Crystal, Functional, E_rel (start = 0) [eV]
"Si: silicon with 1 C and 4 O added, structure 978f69", PBEsol, -2.89